4H-silicon carbide, S_Si defect, 4H polytype, charge -1, spin 1/2, on the quasi-cubic site of Si, about Cs symmetry, nucleus: Si with 4 C at 1.88 to 1.89 Å, 3.47 Å from the atom with the most spin, mean of 2 alike by hybrid DFT (HSE06) (remark: rough, as it's sensitive to the k-mesh; the isotropic part lacks core polarization) → ²⁹Si isotropic hyperfine coupling constant -11.6 MHz, ²⁹Si dipolar hyperfine coupling T (A∥ = a_iso + 2T) -0.20 MHz